Calculated properties

We ran r2SCAN+rVV10 on YbMn2Sb2 (P-3m1) and found that its reflectance at 450 nm is 42 %, its reflectance at 550 nm is 39 %, its reflectance at 633 nm is 39 % and its reflectance at 650 nm is 38 %.
When Ca4ScTa3N8 (R-3m) is calculated with r2SCAN, the reflectance at 450 nm is 28 %, the reflectance at 550 nm is 17 %, the reflectance at 633 nm is 10 % and the reflectance at 650 nm is 8 %.
When IrCu8 (I4/mmm) is calculated with r2SCAN, the reflectance at 450 nm is 59 %, the reflectance at 550 nm is 63 %, the reflectance at 633 nm is 66 % and the reflectance at 650 nm is 66 %.
We ran r2SCAN on Ca3Rh4Al12 (P63/mmc) and found that its reflectance at 450 nm is 52 %, its reflectance at 550 nm is 47 %, its reflectance at 633 nm is 43 % and its reflectance at 650 nm is 44 %.
When La2In3 (Fdd2) is calculated with r2SCAN, the reflectance at 450 nm is 53 %, the reflectance at 550 nm is 51 %, the reflectance at 633 nm is 55 % and the reflectance at 650 nm is 56 %.
We ran r2SCAN on Ru5Ir3 (Cmmm) and found that its reflectance at 450 nm is 75 %, its reflectance at 550 nm is 74 %, its reflectance at 633 nm is 75 % and its reflectance at 650 nm is 75 %.
We ran r2SCAN on Sr2Ag6ZnIn (C2/m) and found that its reflectance at 450 nm is 72 %, its reflectance at 550 nm is 75 %, its reflectance at 633 nm is 72 % and its reflectance at 650 nm is 72 %.
We ran r2SCAN on YMg6Ni6 (Immm) and found that its reflectance at 450 nm is 49 %, its reflectance at 550 nm is 56 %, its reflectance at 633 nm is 65 % and its reflectance at 650 nm is 66 %.
When Th7Ni3 (P6_3mc) is calculated with r2SCAN, the reflectance at 450 nm is 67 %, the reflectance at 550 nm is 71 %, the reflectance at 633 nm is 73 % and the reflectance at 650 nm is 73 %.
When RhGa2Sn (Cmcm) is calculated with r2SCAN, the reflectance at 450 nm is 56 %, the reflectance at 550 nm is 60 %, the reflectance at 633 nm is 60 % and the reflectance at 650 nm is 61 %.
We ran r2SCAN on BaMgPt2Si2 (P-3m1) and found that its reflectance at 450 nm is 37 %, its reflectance at 550 nm is 50 %, its reflectance at 633 nm is 59 % and its reflectance at 650 nm is 60 %.
We ran r2SCAN on Nb12PtIn3 (Pmmm) and found that its reflectance at 450 nm is 58 %, its reflectance at 550 nm is 62 %, its reflectance at 633 nm is 64 % and its reflectance at 650 nm is 64 %.